Relaxed structures from a DFT study of interstitial Mn in Al7BN8 (Cm)

They can include metastable forms and reference structures, such as a clean host or a free molecule. Learned potentials proposed many of the starting structures, and made any amorphous part.

A periodic cell (Al42B6MnN48, charge +3, atomic moments summing to 3.7 μB), relaxed in r2SCAN with forces of up to 0.16 eV/Å left:
97
Lattice="9.7657 0 0.0055 4.8829 -9.1373 0.0027 -0.0177 0 -10.5579" pbc="T T T"
N 7.958 -9.121 -10.542
Al 9.818 -9.117 -10.452
Al 9.763 -6.053 -10.521
N 12.861 -6.065 -10.511
Al 4.951 -6.038 -10.484
Al 4.9 -3.017 -10.532
N 8.01 -2.975 -10.516
Al 9.884 -3.042 -10.511
N 5.471 -7.61 -9.682
Al 7.348 -7.61 -9.654
N 10.352 -1.458 -9.689
N 10.339 -7.56 -9.606
Al 12.215 -7.513 -9.564
Al 2.492 -4.568 -9.618
N 10.382 -4.569 -9.614
N 5.487 -4.512 -9.594
Al 7.359 -4.439 -9.567
Al 2.475 -1.495 -9.648
N 5.489 -1.517 -9.614
Al 7.351 -1.497 -9.616
Al 4.955 -7.588 -7.885
Al 9.834 -1.541 -7.9
N 7.915 -7.735 -7.822
Al 9.828 -7.616 -7.828
N 12.809 -7.478 -7.754
N 3.032 -4.711 -7.784
Al 4.94 -4.58 -7.821
Al 9.843 -4.553 -7.848
N 7.924 -4.427 -7.778
N 7.93 -1.619 -7.774
Al 4.972 -1.52 -7.841
N 3.049 -1.409 -7.836
N 5.727 -9.136 -7.111
B 2.49 -0.039 -7.09
N 10.462 -9.134 -6.979
Al 12.298 -9.121 -6.95
N 5.531 -6.108 -6.962
Al 7.37 -6.081 -6.994
N 10.585 -6.08 -6.999
B 12.212 -6.067 -6.983
Al 2.508 -3.054 -6.994
N 5.719 -3.051 -7
B 7.341 -3.078 -6.989
N 10.435 -3.033 -7.013
N 2.998 -0.074 -5.525
N 12.725 -6.094 -5.366
N 7.874 -3.089 -5.435
Al 0.292 -0.052 -5.387
N 7.997 -6.098 -5.257
Al 9.864 -6.065 -5.271
N 3.174 -3.097 -5.278
Al 5.032 -3.09 -5.257
Al 9.775 -3.064 -5.308
Al 4.887 -0.036 -5.305
Al 4.856 -6.113 -5.247
N 12.969 -9.112 -5.11
Al 7.504 -7.696 -4.546
N 10.27 -7.644 -4.377
Al 12.095 -7.56 -4.388
Al 2.491 -4.539 -4.356
Al 2.591 -1.599 -4.428
Al 7.37 -1.604 -4.441
N 10.498 -1.573 -4.429
N 5.494 -7.658 -4.292
N 5.514 -4.628 -4.322
Al 7.382 -4.618 -4.347
N 10.36 -4.541 -4.33
N 5.507 -1.512 -4.343
Mn 13.832 -8.957 -3.176
N 8.227 -1.625 -2.762
N 7.867 -7.864 -2.726
Al 9.737 -7.618 -2.592
Al 9.841 -4.614 -2.552
Al 4.957 -4.499 -2.568
Al 10.13 -1.783 -2.64
Al 4.972 -1.532 -2.565
N 12.521 -7.721 -2.451
Al 6.044 -7.451 -2.516
N 3.067 -4.479 -2.507
N 3.044 -1.785 -2.536
N 7.934 -4.646 -2.437
N 0.635 -0.018 -1.809
N 10.503 -9.106 -1.663
N 10.36 -6.127 -1.703
Al 12.22 -6.044 -1.662
N 10.682 -3.175 -1.667
B 2.526 -3.148 -1.683
N 5.601 -2.997 -1.704
Al 7.444 -2.938 -1.695
Al 2.578 -0.216 -1.707
N 5.827 -5.9 -1.615
B 11.944 -8.731 -1.449
B 7.292 -5.564 -1.407
N 12.68 -9.039 -0.124
N 7.881 -5.973 -0.076
N 3.028 -3.044 -0.115
Al 14.605 -9.097 -0.03

A periodic cell (Al42B6MnN48, charge +2, atomic moments summing to 1 μB), relaxed in r2SCAN with forces of up to 0.16 eV/Å left:
97
Lattice="9.7657 0 0.0055 4.8829 -9.1373 0.0027 -0.0177 0 -10.5579" pbc="T T T"
N 7.987 -9.12 -10.525
Al 9.856 -9.101 -10.524
Al 14.603 -9.134 -10.51
Al 4.985 -6.096 -10.513
Al 9.731 -6.059 -10.536
N 12.877 -6.101 -10.515
N 8.035 -3.019 -10.452
Al 2.571 -1.576 -9.815
Al 2.52 -4.599 -9.651
Al 7.346 -4.614 -9.681
N 5.479 -7.641 -9.598
Al 7.351 -7.646 -9.611
N 10.331 -7.556 -9.593
Al 12.225 -7.57 -9.608
N 5.476 -4.534 -9.61
N 10.389 -4.515 -9.616
N 5.394 -1.538 -9.644
Al 7.243 -1.494 -9.636
N 10.388 -1.511 -9.604
Mn 9.019 -2.898 -8.586
N 8.119 -4.678 -7.982
N 2.947 -1.775 -7.998
Al 4.829 -1.539 -7.869
Al 9.826 -7.659 -7.811
Al 4.93 -7.551 -7.838
N 12.805 -7.53 -7.765
N 3.039 -4.828 -7.787
Al 9.993 -4.779 -7.798
Al 4.963 -4.581 -7.829
Al 1.058 -1.405 -7.788
N 7.911 -7.715 -7.7
N 7.7 -1.679 -7.745
Al 12.224 -9.136 -6.955
N 5.564 -6.062 -6.96
Al 7.404 -6.006 -6.961
Al 2.54 -3.261 -6.958
N 10.415 -3.077 -7.009
N 5.475 -0.05 -6.98
N 5.795 -8.962 -6.889
N 10.651 -6.211 -6.927
B 12.264 -6.18 -6.948
N 5.627 -3.016 -6.942
B 7.111 -2.693 -6.77
B 7.264 -8.641 -6.691
N 12.763 -6.093 -5.366
N 7.788 -2.962 -5.385
N 7.858 -9.024 -5.349
Al 9.71 -3.004 -5.295
Al 4.951 -9.091 -5.194
Al 9.764 -9.102 -5.238
N 12.859 -9.112 -5.229
Al 4.886 -6.064 -5.24
Al 9.88 -6.089 -5.207
N 8.006 -6.035 -5.223
N 3.093 -3.028 -5.242
Al 4.953 -3.026 -5.179
Al 2.471 -4.536 -4.355
N 10.349 -4.507 -4.379
Al 2.464 -1.519 -4.367
N 10.354 -1.516 -4.376
N 5.483 -7.559 -4.307
N 10.376 -7.618 -4.312
Al 12.252 -7.619 -4.321
Al 7.357 -7.491 -4.274
N 5.487 -4.566 -4.326
Al 7.352 -4.551 -4.333
N 5.459 -1.466 -4.322
Al 7.335 -1.43 -4.29
Al 4.962 -4.552 -2.554
Al 9.82 -4.576 -2.6
Al 9.83 -1.478 -2.591
N 12.79 -7.735 -2.478
Al 4.935 -7.612 -2.535
Al 9.838 -7.58 -2.541
N 7.919 -7.463 -2.48
N 7.916 -4.657 -2.493
N 3.042 -4.446 -2.542
N 3.031 -1.627 -2.535
Al 4.943 -1.511 -2.544
N 7.917 -1.375 -2.477
B 2.484 -3.073 -1.789
N 10.608 -3.032 -1.827
N 5.525 -9.131 -1.677
Al 7.366 -9.116 -1.7
N 10.58 -9.113 -1.703
B 12.206 -9.106 -1.686
N 5.697 -6.083 -1.703
B 7.329 -6.104 -1.688
N 10.419 -6.056 -1.688
Al 12.258 -6.077 -1.685
N 5.561 -3.03 -1.702
Al 7.397 -3.02 -1.663
N 2.988 -3.102 -0.229
N 12.722 -9.122 -0.073
N 7.855 -6.115 -0.141
Al 10.003 -3.025 -0.12
Al 4.883 -3.06 -0.012

A periodic cell (Al42B6MnN48, charge +2, atomic moments summing to 2.8 μB), relaxed in r2SCAN with forces of up to 0.25 eV/Å left:
97
Lattice="9.7657 0 0.0055 4.8829 -9.1373 0.0027 -0.0177 0 -10.5579" pbc="T T T"
N 7.983 -9.133 -10.525
Al 9.849 -9.108 -10.532
Al 5.013 -6.118 -10.518
N 12.918 -6.131 -10.531
Al 9.725 -0.014 -10.512
N 8.049 -3.019 -10.425
Al 2.583 -1.592 -9.813
Al 2.56 -4.632 -9.678
Al 7.369 -4.621 -9.683
N 10.472 -4.614 -9.682
N 5.381 -1.544 -9.65
N 5.489 -7.66 -9.589
Al 7.359 -7.653 -9.613
N 10.339 -7.581 -9.597
Al 12.235 -7.578 -9.616
N 5.491 -4.546 -9.611
Al 7.218 -1.477 -9.647
N 10.383 -1.542 -9.597
Mn 8.93 -2.783 -8.458
N 8.16 -4.685 -8.007
N 2.962 -1.764 -7.995
Al 10.026 -4.763 -7.884
Al 4.838 -1.52 -7.865
Al 4.929 -7.551 -7.834
Al 9.812 -7.636 -7.819
N 12.802 -7.518 -7.766
N 3.042 -4.823 -7.797
Al 4.96 -4.576 -7.831
Al 1.095 -1.401 -7.792
N 7.902 -7.706 -7.704
N 7.586 -1.608 -7.698
B 12.258 -6.17 -6.956
N 5.568 -6.053 -6.966
Al 7.413 -5.991 -6.969
Al 2.554 -3.255 -6.966
N 10.42 -3.077 -7.026
N 5.441 -0.016 -6.97
Al 12.184 -9.083 -6.924
N 5.795 -8.963 -6.889
N 10.651 -6.186 -6.949
N 5.595 -3.014 -6.929
B 7.261 -8.631 -6.685
B 7.049 -2.642 -6.729
N 12.763 -6.081 -5.371
N 7.778 -2.946 -5.381
N 7.85 -9.022 -5.341
Al 9.707 -3.007 -5.301
Al 4.945 -9.086 -5.195
Al 9.75 -9.092 -5.231
N 12.853 -9.1 -5.216
Al 4.888 -6.061 -5.242
Al 9.878 -6.077 -5.228
N 8.001 -6.026 -5.226
N 3.08 -3.027 -5.241
Al 4.936 -3.022 -5.165
Al 2.467 -4.535 -4.351
N 10.346 -4.504 -4.382
Al 2.456 -1.519 -4.364
N 10.345 -1.515 -4.378
N 5.478 -7.556 -4.304
N 10.372 -7.606 -4.322
Al 12.248 -7.605 -4.32
Al 7.351 -7.484 -4.28
N 5.485 -4.563 -4.324
Al 7.35 -4.542 -4.331
N 5.451 -1.46 -4.319
Al 7.329 -1.419 -4.28
Al 9.835 -7.59 -2.554
Al 4.965 -4.558 -2.55
Al 9.825 -4.58 -2.598
Al 9.831 -1.494 -2.583
N 12.79 -7.744 -2.485
Al 4.934 -7.617 -2.531
N 7.918 -7.469 -2.489
N 7.922 -4.661 -2.49
N 3.042 -4.45 -2.54
N 3.027 -1.633 -2.532
Al 4.94 -1.518 -2.54
N 7.919 -1.377 -2.47
B 2.481 -3.079 -1.784
N 10.604 -3.041 -1.803
Al 7.365 -9.119 -1.7
N 10.581 -9.119 -1.709
B 12.209 -9.111 -1.688
N 5.711 -6.089 -1.709
B 7.338 -6.111 -1.692
N 10.429 -6.074 -1.715
Al 12.268 -6.09 -1.688
N 5.568 -3.036 -1.698
Al 7.406 -3.024 -1.658
N 0.643 -0.004 -1.681
N 3 -3.11 -0.229
N 12.725 -9.132 -0.077
N 7.866 -6.123 -0.146
Al 10.023 -3.091 -0.073
Al 9.768 -6.096 -0.004
Al 4.888 -3.072 -0.011

A periodic cell (Al42B6MnN48, charge +2, atomic moments summing to 4.5 μB), relaxed in r2SCAN with forces of up to 0.22 eV/Å left:
97
Lattice="9.7657 0 0.0055 4.8829 -9.1373 0.0027 -0.0177 0 -10.5579" pbc="T T T"
N 7.997 -9.121 -10.538
Al 9.855 -9.095 -10.538
Al 5.013 -6.115 -10.523
N 12.918 -6.123 -10.532
Al 9.74 -0.007 -10.513
N 8.032 -3.016 -10.438
Al 2.597 -1.585 -9.831
Al 2.565 -4.616 -9.688
Al 7.372 -4.64 -9.709
N 10.477 -4.593 -9.689
N 5.375 -1.537 -9.657
Al 7.209 -1.476 -9.672
Al 7.364 -7.652 -9.622
N 5.495 -7.65 -9.592
N 10.342 -7.569 -9.593
Al 12.24 -7.571 -9.615
N 5.496 -4.545 -9.611
N 10.429 -1.512 -9.615
Mn 8.799 -2.861 -8.252
N 8.191 -4.808 -8.05
N 2.976 -1.77 -8.004
Al 10.082 -4.806 -7.905
Al 4.839 -1.512 -7.87
Al 4.933 -7.559 -7.837
Al 9.8 -7.638 -7.818
N 12.808 -7.513 -7.767
N 3.04 -4.823 -7.796
Al 4.959 -4.583 -7.834
Al 1.121 -1.405 -7.825
N 7.895 -7.742 -7.707
N 7.524 -1.566 -7.701
B 12.268 -6.173 -6.953
N 5.567 -6.06 -6.967
Al 7.41 -6.037 -6.974
Al 2.573 -3.251 -6.959
N 10.453 -3.085 -7.02
N 5.43 -0.009 -6.963
Al 12.169 -9.05 -6.915
N 5.788 -8.982 -6.894
N 10.665 -6.205 -6.937
N 5.577 -3.011 -6.921
B 7.257 -8.657 -6.688
B 6.998 -2.603 -6.704
N 12.766 -6.078 -5.367
N 7.777 -2.934 -5.398
N 7.842 -9.031 -5.337
Al 9.725 -3.004 -5.295
Al 4.944 -9.089 -5.198
Al 9.742 -9.091 -5.225
N 12.852 -9.094 -5.215
Al 4.888 -6.062 -5.244
Al 9.877 -6.078 -5.225
N 8.002 -6.03 -5.234
N 3.083 -3.025 -5.229
Al 4.93 -3.022 -5.15
N 10.343 -4.504 -4.377
Al 2.453 -1.519 -4.356
N 10.343 -1.515 -4.37
N 5.478 -7.557 -4.31
N 10.372 -7.605 -4.32
Al 12.248 -7.6 -4.316
Al 7.35 -7.487 -4.285
N 5.488 -4.565 -4.326
Al 2.465 -4.534 -4.348
Al 7.353 -4.543 -4.341
N 5.454 -1.457 -4.316
Al 7.331 -1.41 -4.275
Al 9.835 -7.586 -2.553
Al 4.962 -4.556 -2.554
Al 9.827 -4.57 -2.588
Al 9.835 -1.492 -2.572
N 12.792 -7.741 -2.486
Al 4.935 -7.614 -2.534
N 7.919 -7.466 -2.5
N 7.922 -4.66 -2.505
N 3.038 -4.45 -2.539
N 3.025 -1.63 -2.529
Al 4.938 -1.514 -2.537
N 7.921 -1.373 -2.472
B 2.476 -3.078 -1.77
N 10.597 -3.035 -1.776
N 5.53 -9.132 -1.683
Al 7.368 -9.112 -1.706
N 10.587 -9.115 -1.711
B 12.215 -9.107 -1.693
N 5.71 -6.085 -1.715
B 7.34 -6.11 -1.707
N 10.43 -6.072 -1.716
Al 12.268 -6.088 -1.688
N 5.569 -3.035 -1.707
Al 7.406 -3.026 -1.669
N 7.87 -6.128 -0.171
N 3.02 -3.109 -0.236
N 12.732 -9.126 -0.076
Al 9.771 -6.083 -0.006
Al 4.898 -3.07 -0.017
Al 9.988 -3.054 -0.032

A periodic cell (Al42B6MnN48, charge +1, atomic moments summing to 3.7 μB), relaxed in r2SCAN with forces of up to 0.17 eV/Å left:
97
Lattice="9.7657 0 0.0055 4.8829 -9.1373 0.0027 -0.0177 0 -10.5579" pbc="T T T"
N 7.982 -3.04 -10.551
N 7.876 -9.135 -10.528
N 12.615 -9.135 -10.511
Al 4.975 -6.076 -10.549
N 12.865 -6.093 -10.548
Al 9.858 -3.054 -10.546
Al 9.708 -9.135 -10.381
N 5.435 -7.635 -9.669
Al 2.48 -4.58 -9.67
Al 7.362 -4.551 -9.667
N 10.368 -4.591 -9.652
N 5.484 -4.539 -9.656
N 10.318 -1.494 -9.667
Al 7.314 -7.625 -9.645
N 10.322 -7.58 -9.598
Al 12.195 -7.516 -9.563
N 5.44 -1.551 -9.601
Al 7.314 -1.616 -9.567
Al 2.431 -1.507 -9.645
Al 4.941 -7.595 -7.873
Al 4.942 -4.571 -7.884
Al 9.826 -4.561 -7.879
Al 9.826 -1.537 -7.871
N 7.897 -7.741 -7.816
Al 9.811 -7.614 -7.822
N 12.796 -7.472 -7.777
N 3.027 -4.678 -7.845
N 7.914 -4.455 -7.846
N 7.914 -1.663 -7.78
Al 4.928 -1.518 -7.825
N 3.017 -1.389 -7.818
N 5.703 -9.133 -7.058
B 7.342 -9.136 -7.031
N 10.44 -9.135 -6.988
Al 12.279 -9.135 -6.981
N 5.542 -6.078 -7.033
Al 7.377 -6.083 -7.004
N 10.584 -6.077 -7.02
B 12.227 -6.044 -7.02
N 5.701 -3.053 -7.025
B 7.344 -3.092 -7.024
N 10.426 -3.052 -7.03
Al 2.495 -3.046 -7.007
N 12.754 -6.019 -5.494
N 7.871 -3.115 -5.499
N 7.914 -9.133 -5.443
Al 5.062 -9.134 -5.296
Al 9.795 -9.136 -5.276
Al 4.894 -6.074 -5.318
N 8.047 -6.092 -5.288
Al 9.904 -6.068 -5.268
Al 5.021 -3.063 -5.273
Al 9.777 -3.057 -5.314
N 3.164 -3.042 -5.291
N 12.916 -9.134 -5.211
N 5.587 -7.574 -4.46
Al 12.258 -7.512 -4.495
Al 7.38 -1.623 -4.498
N 10.474 -1.556 -4.457
Al 7.436 -7.596 -4.428
N 5.515 -4.597 -4.359
Al 7.4 -4.627 -4.376
Al 2.518 -4.507 -4.377
N 10.398 -4.533 -4.354
Al 2.558 -1.536 -4.432
N 10.387 -7.629 -4.34
N 5.509 -1.504 -4.343
N 13.053 -7.235 -2.828
N 8.167 -1.897 -2.828
Al 5.168 -7.432 -2.688
Al 10.047 -1.697 -2.685
Mn 13.088 -9.134 -2.628
Al 9.804 -7.589 -2.566
Al 9.851 -4.606 -2.581
Al 4.967 -4.526 -2.587
Al 4.921 -1.544 -2.572
N 7.894 -7.523 -2.544
N 7.949 -4.787 -2.516
N 3.066 -4.345 -2.518
N 3.008 -1.615 -2.543
N 5.414 -9.133 -1.812
Al 7.334 -9.135 -1.723
B 7.369 -6.055 -1.703
N 10.455 -6.113 -1.714
N 5.771 -6.015 -1.708
Al 12.297 -5.98 -1.736
Al 7.412 -3.152 -1.738
B 2.486 -3.07 -1.71
N 10.651 -3.112 -1.706
N 5.569 -3.019 -1.718
N 10.405 -9.135 -1.56
B 11.814 -9.135 -1.195
N 7.882 -6.101 -0.125
N 2.998 -3.03 -0.126
Al 14.603 -9.134 -0.008
Al 9.771 -6.092 0.003
Al 4.888 -3.039 0

A periodic cell (Al42B6MnN48, charge -1, atomic moments summing to 2.2 μB), relaxed in r2SCAN with forces of up to 0.15 eV/Å left:
97
Lattice="9.7657 0 0.0055 4.8829 -9.1373 0.0027 -0.0177 0 -10.5579" pbc="T T T"
Al 5.027 -0.021 -10.551
Al 4.884 -6.103 -10.472
Al 9.922 -6.102 -10.453
N 12.791 -6.102 -10.476
Al 9.909 -3.042 -10.546
N 8.114 -6.103 -10.263
N 5.519 -7.629 -9.654
N 5.516 -4.574 -9.655
N 5.537 -1.569 -9.662
Al 7.417 -1.56 -9.671
Al 2.534 -1.505 -9.674
N 10.42 -1.492 -9.658
Al 7.423 -7.651 -9.618
N 10.452 -7.666 -9.617
Al 12.292 -7.64 -9.623
Al 2.523 -4.564 -9.63
Al 7.422 -4.554 -9.62
N 10.451 -4.535 -9.619
Al 9.865 -7.654 -7.866
Al 5.001 -7.619 -7.863
Al 5.001 -4.584 -7.862
Al 9.865 -4.546 -7.868
Al 4.992 -1.527 -7.89
Al 9.873 -1.536 -7.887
N 7.949 -7.794 -7.773
N 12.855 -7.502 -7.794
N 3.088 -4.7 -7.802
N 7.95 -4.411 -7.774
N 7.963 -1.642 -7.839
N 3.083 -1.423 -7.842
N 10.623 -6.099 -7.055
N 5.595 -6.102 -7.012
Al 7.436 -6.102 -6.998
B 12.271 -6.101 -7.024
B 7.387 -3.054 -7.011
Al 2.539 -3.042 -7.006
N 5.742 -3.047 -7.043
N 10.465 -3.035 -7.009
N 0.86 -0.016 -7.046
B 2.505 -0.016 -7.013
N 5.583 -0.027 -7.012
Al 7.424 -0.022 -7.003
N 7.882 -3.027 -5.462
N 3.003 -0.04 -5.462
N 12.825 -6.102 -5.437
Al 4.946 -6.103 -5.291
N 8.049 -6.102 -5.259
Al 9.93 -6.1 -5.293
Al 9.781 -3.057 -5.299
N 3.197 -3.037 -5.291
Al 5.068 -3.031 -5.293
Al 0.184 -0.032 -5.296
Al 4.901 -0.007 -5.301
N 8.079 -0.028 -5.286
Al 12.312 -7.659 -4.451
N 10.479 -7.643 -4.459
N 10.482 -4.557 -4.466
Al 2.547 -4.544 -4.461
N 5.523 -7.62 -4.371
Al 7.43 -7.633 -4.382
N 5.52 -4.582 -4.372
Al 7.428 -4.572 -4.38
Al 2.536 -1.567 -4.377
N 10.414 -1.57 -4.362
N 5.533 -1.493 -4.365
Al 7.419 -1.5 -4.374
N 8.243 -7.94 -2.778
N 8.255 -4.253 -2.785
Al 4.816 -7.744 -2.659
Al 10.05 -7.713 -2.659
Al 4.811 -4.458 -2.66
Al 10.064 -4.476 -2.666
N 12.707 -7.794 -2.576
N 2.937 -4.407 -2.583
Al 4.979 -1.532 -2.589
Al 9.858 -1.53 -2.586
N 3.074 -1.718 -2.526
N 7.953 -1.348 -2.521
B 6.353 -6.083 -1.864
N 5.581 -9.132 -1.752
N 4.957 -6.101 -1.787
Mn 8.054 -6.091 -1.823
N 5.577 -3.07 -1.754
N 10.405 -6.093 -1.736
Al 12.334 -6.102 -1.714
B 2.481 -3.014 -1.748
Al 7.437 -3.021 -1.746
N 10.667 -2.99 -1.709
N 5.782 -0.066 -1.716
Al 2.557 -0.048 -1.748
B 7.364 -0.047 -1.747
N 3.059 -3.055 -0.131
N 7.94 -0.011 -0.13
Al 4.942 -9.136 -0.022
Al 4.944 -3.064 -0.021
N 8.049 -3.059 0.003
N 3.168 -0.006 0.002

A periodic cell (Al42B6MnN48, charge -3, atomic moments summing to 2.2 μB), relaxed in r2SCAN with forces of up to 0.28 eV/Å left:
97
Lattice="9.7657 0 0.0055 4.8829 -9.1373 0.0027 -0.0177 0 -10.5579" pbc="T T T"
Al 4.874 -6.098 -10.459
N 12.784 -6.059 -10.452
Al 4.865 -3.067 -10.524
N 8.054 -3.063 -10.55
N 3.149 -0.053 -10.531
Al 5.024 -0.027 -10.542
Al 9.956 -6.089 -10.441
N 8.14 -6.113 -10.262
N 5.521 -7.629 -9.652
N 5.547 -4.594 -9.668
N 5.562 -1.554 -9.669
Al 7.429 -1.565 -9.66
N 10.446 -1.503 -9.659
Al 7.434 -7.667 -9.607
N 10.455 -7.67 -9.614
Al 12.298 -7.623 -9.615
Al 7.438 -4.563 -9.611
N 10.48 -4.528 -9.619
Al 2.605 -1.641 -9.593
Al 2.599 -4.425 -9.549
Al 9.845 -7.678 -7.86
Al 4.984 -7.594 -7.856
Al 9.909 -4.56 -7.865
Al 4.896 -4.516 -7.897
Al 4.896 -1.598 -7.916
Al 9.915 -1.525 -7.884
N 7.937 -7.718 -7.758
N 12.844 -7.577 -7.788
N 7.982 -4.407 -7.767
N 7.99 -1.661 -7.832
N 3.026 -4.921 -7.701
N 3.021 -1.198 -7.734
Al 2.627 -3.042 -7.213
N 5.713 -9.106 -7.023
B 7.386 -9.082 -6.984
N 10.592 -6.152 -7.033
B 12.26 -6.183 -6.997
N 5.572 -6.057 -7.02
Al 7.416 -6.059 -6.993
N 5.787 -3.051 -7.027
B 7.407 -3.052 -7.014
N 10.508 -3.036 -7.031
N 5.564 -0.07 -7.024
Al 7.407 -0.068 -7.003
N 7.911 -3.027 -5.454
N 7.879 -9.121 -5.415
N 12.817 -6.157 -5.395
N 3.196 -3.038 -5.377
Al 4.936 -6.096 -5.295
Al 9.907 -6.117 -5.292
Al 9.811 -3.054 -5.335
Al 5.061 -3.034 -5.311
Al 0.165 -0.014 -5.294
Al 4.893 -0.015 -5.31
N 8.059 -0.037 -5.272
N 8.028 -6.092 -5.24
N 10.473 -4.563 -4.488
Al 2.545 -4.549 -4.532
N 10.464 -7.655 -4.442
Al 12.298 -7.676 -4.421
N 5.514 -7.61 -4.353
N 5.522 -4.574 -4.367
Al 7.428 -4.558 -4.377
Al 2.537 -1.565 -4.447
N 10.412 -1.562 -4.384
N 5.537 -1.502 -4.365
Al 7.421 -1.515 -4.37
Al 7.422 -7.615 -4.338
N 8.25 -4.25 -2.78
N 8.237 -7.921 -2.728
Al 10.063 -4.477 -2.686
N 2.928 -4.426 -2.663
Al 4.795 -4.445 -2.66
Al 4.814 -7.732 -2.642
Al 10.046 -7.714 -2.642
N 3.071 -1.7 -2.609
Al 4.975 -1.542 -2.59
Al 9.861 -1.527 -2.604
N 12.705 -7.798 -2.55
N 7.955 -1.35 -2.519
B 6.349 -6.069 -1.851
N 5.584 -9.133 -1.755
N 4.951 -6.088 -1.778
Mn 8.049 -6.076 -1.804
B 2.486 -3.008 -1.817
N 10.652 -2.986 -1.755
N 10.414 -6.088 -1.739
Al 12.346 -6.072 -1.702
N 5.571 -3.069 -1.733
Al 7.431 -3.023 -1.727
Al 2.567 -0.079 -1.732
N 5.782 -0.07 -1.712
B 7.369 -0.047 -1.73
N 3.031 -3.06 -0.357
N 7.957 -0.007 -0.128
Al 9.962 -3.043 0.001
Al 0.086 -0.012 -0.012

A periodic cell (Al42B6MnN48, charge -3), relaxed in r2SCAN with forces of up to 0.19 eV/Å left:
97
Lattice="9.7657 0 0.0055 4.8829 -9.1373 0.0027 -0.0177 0 -10.5579" pbc="T T T"
N 8.053 -3.062 -10.552
Al 9.913 -6.103 -10.467
N 12.791 -6.063 -10.456
Al 4.863 -3.069 -10.526
N 3.147 -0.078 -10.52
Al 5.02 -0.03 -10.541
Al 4.872 -6.108 -10.444
N 8.104 -6.148 -10.274
N 5.521 -7.642 -9.651
N 5.543 -4.595 -9.672
N 5.559 -1.559 -9.668
Al 7.426 -1.568 -9.656
N 10.442 -1.513 -9.659
Al 7.432 -7.699 -9.601
N 10.449 -7.667 -9.62
Al 12.291 -7.622 -9.617
Al 7.435 -4.572 -9.628
N 10.468 -4.55 -9.627
Al 2.587 -4.442 -9.554
Al 2.601 -1.655 -9.583
Al 9.844 -7.681 -7.862
Al 4.983 -7.6 -7.857
Al 9.906 -4.567 -7.868
Al 4.897 -4.52 -7.9
Al 4.897 -1.594 -7.913
Al 9.915 -1.534 -7.884
N 7.936 -7.729 -7.755
N 12.843 -7.582 -7.79
N 7.978 -4.411 -7.778
N 7.991 -1.661 -7.829
N 3.024 -4.928 -7.701
N 3.018 -1.198 -7.723
Al 2.623 -3.046 -7.212
N 5.708 -9.113 -7.019
B 7.389 -9.087 -6.979
N 10.591 -6.156 -7.032
B 12.263 -6.181 -7.001
N 5.573 -6.062 -7.028
Al 7.416 -6.067 -7.004
N 5.787 -3.053 -7.031
B 7.407 -3.058 -7.018
N 10.507 -3.044 -7.034
N 5.563 -0.069 -7.018
Al 7.404 -0.069 -6.998
N 7.915 -3.036 -5.457
N 7.879 -9.114 -5.402
N 12.821 -6.163 -5.391
N 3.197 -3.034 -5.38
Al 4.942 -6.098 -5.303
N 8.029 -6.092 -5.255
Al 9.908 -6.117 -5.29
Al 9.819 -3.055 -5.336
Al 5.059 -3.03 -5.314
Al 0.165 -0.01 -5.287
Al 4.894 -0.012 -5.304
N 8.057 -0.037 -5.265
N 10.488 -4.562 -4.496
Al 2.558 -4.548 -4.535
N 10.449 -7.652 -4.424
Al 12.287 -7.677 -4.409
N 5.521 -4.573 -4.375
Al 7.424 -4.563 -4.397
Al 2.538 -1.564 -4.445
N 10.412 -1.562 -4.383
N 5.539 -1.502 -4.367
Al 7.422 -1.519 -4.37
N 5.518 -7.603 -4.348
Al 7.428 -7.601 -4.325
N 8.278 -4.244 -2.794
N 8.193 -7.902 -2.686
Al 10.106 -4.474 -2.694
N 2.944 -4.433 -2.662
Al 4.812 -4.438 -2.664
Al 4.823 -7.742 -2.641
Al 9.996 -7.688 -2.62
N 3.074 -1.703 -2.608
Al 4.976 -1.533 -2.591
Al 9.865 -1.522 -2.602
N 12.722 -7.791 -2.544
N 7.954 -1.35 -2.516
B 6.381 -5.997 -1.86
Mn 8.063 -5.918 -1.858
N 5.002 -6.097 -1.769
B 2.496 -3.006 -1.814
N 10.66 -2.982 -1.753
N 5.587 -9.134 -1.744
N 10.424 -6.071 -1.742
Al 12.337 -6.073 -1.699
N 5.571 -3.059 -1.733
Al 7.426 -3.021 -1.725
Al 2.566 -0.089 -1.715
N 5.78 -0.055 -1.714
B 7.367 -0.04 -1.734
N 3.028 -3.069 -0.357
N 7.949 -0.012 -0.125
Al 9.96 -3.056 0.001
Al 0.079 -0.021 -0.009
